Within r2SCAN+rVV10, the reaction 1/2 F2(g) → F(surface) on initially bare Si0.5Ge0.5(100), with buckled dimers (p(2×2)), after adsorbing 16.3 F per nm² (surface area of 1.23 nm² per cell) (remark: this method missed its lab check on metals; a rebuilt layer, which a real surface needn't reach; one random arrangement of the alloy) is found to have a mean reaction energy (from zero up to this coverage) of -4.36 eV and a mean reaction energy (from 13.1 per nm² up to this coverage) of -4.19 eV.
H loss from adsorbed cyclopentadienyl to give cyclo[CCHCHCHCH]* and H* on Mo(111) was studied in rev-vdW-DF2, where its C-H distance in the transition state (breaking bond) equals 1.58 Å, its magnitude of the transition state's imaginary frequency (rigid slab) equals 1050 cm-1, its net Bader charge on the adsorbate in the transition state equals -0.88 e and its zero-point correction to the forward barrier equals -0.17 eV.
An O atom (in CO; bonded to C) of reacted Mo(CO)6 (split into C5MoO5 (on Al and Ru) and CO (on Al and Ru)) on clean RuAl(110) (1.00 nm⁻² coverage) was studied in r2SCAN on r2SCAN+rVV10 geometries (remark: other products may be lower), where its Bader charge of O (ground state) equals -1.11 e, its Bader charge of O (with the core hole, counting its charge) equals -0.74 e and its adsorbate's gain of Bader electrons with the core hole (which overstates the charge transfer) equals 0.97.
gaseous W(O)H (name: hydridooxotungsten) was studied in ωB97M-V without VV10//ωB97X-D3(BJ) (remark: not checked against measurements), where its mean static electronic polarizability equals 7.73 Å³.
Within DD-RSH-CAM, Pt on Ta's site in B-Ta2O5 in C2/c (remark: not converged with the cell's size; spin-orbit coupling matters here, and is left out; less sure for a partly filled d or f shell; the carriers may be the host's own; a charge may not be stable) is found to have a transition level above valence band (+3/+2) of 1.27 eV and a transition level below conduction band (+3/+2) of 4.38 eV.
Sb substituting for Ti in anatase (TiO$_2$) (atoms exchanged with reservoirs of the pure elements) was studied in HSE (remark: a hybrid suits this metal reservoir poorly; not checked against measurements), where its formation energy with Fermi level in mid gap equals 4.58 eV, its most stable charge with Fermi level in mid gap equals 1 e and its formation energy with Fermi level at valence band top (charge +1) equals 2.74 eV.
A Cl atom (bonded to Si; Cl-Si 2.08 Å) of intact adsorbed SiH2Cl2 on (2×1)-reconstructed Si(100) surface with one Si–NH$_2$ and one Si–H per dimer, all Si–NH$_2$ on the same side of the row (0.85 nm⁻² coverage) was studied in r2SCAN+rVV10 (remark: at best metastable, as a reacted form is lower), where its height above the adsorbate-free surface's top heavy atom equals 1.7 Å.
the reaction AlH(CH3)2* → AlH(CH3)* + CH3* on Al/Ni-terminated NiAl(110) precovered with 8.5 CO per nm² (in-plane cell area 0.94 nm²) was studied in harmonic transition-state theory on r2SCAN+rVV10//rev-vdW-DF2 (remark: the same calculation in rev-vdW-DF2 missed its lab check on clean surfaces' barriers), where its log10 of the forward rate constant in s⁻¹ (200 °C) equals 6.6, its log10 of the forward rate constant in s⁻¹ (300 °C) equals 7.7 and its log10 of the forward rate constant in s⁻¹ (400 °C) equals 8.4.